Simulation summary

In2TeSe (Cm) was studied in vdW-DF3-opt2, where its enthalpy of mixing ΔH_mix from the R3m end members InSe and InTe equals 7.744 meV/atom.